1. Ta$_7$Ni$_6$ in R-3m: GGA-PBEsol elastic tensor component C$_{33}$ 410.3 GPa, elastic tensor component C$_{44}$ 85.20 GPa, Hill-averaged Poisson ratio 0.303, longitudinal wave velocity of the polycrystalline aggregate 5.063 km/s, polycrystalline transverse sound velocity 2.693 km/s, θ$_D$^el 371.2 K